Calculations on an O atom (bonded to 1 In and 3 Zn; 2.90 Å from the defect) at interstitial H (charge -1; as H on metal; nearest metals Zn at 1.7 Å, In at 1.9 Å, Zn at 2.6 Å, Ga at 2.8 Å and Ga at 3.0 Å) in amorphous InGaZnO4 (cooled at 270 K/ps) with DFT-r2SCAN (remark: not checked against measurements; a learned potential made the glass; usually not the lowest form at this charge; without the cell's charged background, about 0.2 eV higher per unit of positive charge; with the core hole its sign may differ) yield an initial-state oxygen 1s core-electron binding energy minus its mean value in the film without defects of -0.47 eV and an initial-state O 1s core-level binding energy shift relative to the same atom in the defect-free structure of -0.42 eV.